{"formula": "K₂CdThS₄", "sg": "P2/m, monoclinic", "xc": "r²SCAN", "total magnetic moment per atom [μB per atom]": 0.00}
{"formula": "Ho₃Cu₃AlSi₂", "sg": "P-62m, hexagonal", "xc": "r²SCAN", "remark": "4f moments left out", "total magnetic moment per atom [μB per atom]": 0.00}
{"formula": "Cs₃LaH₆", "sg": "Fm-3m, cubic", "xc": "HSE", "total magnetic moment per atom [μB per atom]": 0.00}
{"formula": "LaBiGa2O6", "sg": "Cmc21", "xc": "r²SCAN", "total magnetic moment per atom [μB per atom]": 0.00}
{"formula": "InSe₃", "sg": "P1, triclinic", "xc": "r2SCAN+rVV10", "total magnetic moment per atom [μB per atom]": 0.00}
{"formula": "FeAl₁₀Mo₉O₃₀", "sg": "P1, triclinic", "xc": "r2SCAN+U", "remark": "the magnetic order is undecided", "total magnetic moment per atom [μB per atom]": 0.16}
{"formula": "rubidium fluoride (RbF)", "sg": "P6₃/mmc, hexagonal", "xc": "r²SCAN", "total magnetic moment per atom [μB per atom]": 0.00}
{"formula": "La₂Hf₃N₆", "sg": "C2/m, monoclinic", "xc": "r²SCAN", "total magnetic moment per atom [μB per atom]": 0.00}
{"formula": "LuY2Ni", "sg": "Pnma", "xc": "r²SCAN", "total magnetic moment per atom [μB per atom]": 0.14}
{"formula": "WMoTe₄", "sg": "Pmmn, orthorhombic", "xc": "vdW-DF-cx", "total magnetic moment per atom [μB per atom]": 0.00}
{"formula": "AgCuAl₂Te₄", "sg": "I-4, tetragonal", "xc": "HSE06+D3", "total magnetic moment per atom [μB per atom]": 0.00}
{"formula": "Hg₄SeS₃", "sg": "Pmn2₁, orthorhombic", "xc": "r2SCAN+rVV10", "total magnetic moment per atom [μB per atom]": 0.00}